Crystal & Symmetry & System & Method & Result \\
\hline
LaPtCu4 & F-43m & - & r2SCAN & density 10.64 g cm⁻³; signed distance to the hull of all other phases (positive above) 112 meV/atom; atomisation energy per atom 4.51 eV/atom; DOS at E_F 0.60 per eV per atom \\
Tl2TeI6 & P4/mnc & - & r2SCAN+rVV10 & density 5.99 g cm⁻³; signed distance to the hull of all other phases (positive above) 21 meV/atom; atomisation energy per atom 2.17 eV/atom \\
Rb3CrI5F & Pm & - & r2SCAN+rVV10 & volume per atom 37.2 Å^3/atom \\
CdZrF6 & Fm-3m & - & r2SCAN+U & formation energy from the elements -3.45 eV/atom \\
RhAs2 & P21/c & - & r2SCAN & magnetization M 0.00 μB/atom \\
cubic perovskite SrTcO3 & - & j: 0.2, double counting: following, kelvin: 600 & PBEsol+DMFT at 600 K with J = 0.2 eV & minimum of the magnetic-ion character at the VBM and at the CBM (DMFT, 0 if gapless or if the gap is set by a wide band) 0.0 % \\
YNiZn4 & P-6m2 & - & r2SCAN & G 53.6 GPa; elastic modulus 137 GPa \\
beta-GaAlO3 & - & - & AFQMC on cohesion (with the RPA's size correction) & AFQMC cohesive energy 5.70 eV/atom; correlation fraction of the cohesive energy (E_coh^corr/E_coh) 33 % \\
Mn3RuC & P-4m2 & - & r2SCAN & highest magnetic moment on any atom 2.80 μB; μ_0M 0.00 T; magnitude of the spin polarization at the Fermi level 0.0 %; lowest energy among non-FM spin configurations, referenced to FM -191 meV per magnetic atom \\
Cu2PdCl4 & C2/m & - & r2SCAN+rVV10 & density 4.34 g cm⁻³; signed distance to the hull of all other phases (positive above) 36 meV/atom; atomisation energy per atom 3.22 eV/atom \\
Ca3LaN3 & Pm-3m & - & r2SCAN & highest magnetic moment on any atom 0.32 μB; μ_0M 0.16 T; magnitude of the spin polarization at the Fermi level 6 %; lowest energy among non-FM spin configurations, referenced to FM 4 meV per magnetic atom \\
Mg2Ti2NbN5 & P63mc & - & r2SCAN & magnetization M 0.00 μB/atom \\
V7O8 & C2/m & - & r2SCAN+U & volume per atom 10.3 Å^3/atom \\
V3Re3RuSi & R3m & - & r2SCAN & magnetization M 0.00 μB/atom \\
K2WTcO6 & P4/mmm & - & HSE06 & volume per atom 12.0 Å^3/atom \\
Au2HgP2 & Cmcm & - & r2SCAN+rVV10 & formation energy from the elements -0.17 eV/atom \\